Computed values

CdHg$_2$Zn$_3$Se$_3$S$_3$ (Cm), m/n superlattice, m = 2, n = 2 by r2SCAN → density 5.960 g/cm³, mean distance to the nearest neighbour 2.445 Å, lattice constant a 7.049 Å, lattice constant b 12.21 Å, lattice constant c 13.70 Å, β of the conventional cell 99.88 °
Li$_4$TeSeO$_6$ (P1), m/n superlattice, m = 2, n = 2 by PBE → calculated band gap 3.18 eV